Calculated properties

1. hydrogen bromide (HBr) (space group Pnma): HSE calculated least direct gap 5.96 eV
2. CuKS2 (space group Cmcm): r2SCANh calculated least direct gap 1.73 eV, density 2.37 g/cm³, energy above competing phases 65 meV/atom
3. ordered Cs2Te1.5SeS0.5 (space group P1): r2SCAN+rVV10 calculated least direct gap 1.11 eV
4. AlReGe (space group I4mm): HSE calculated least direct gap 1.12 eV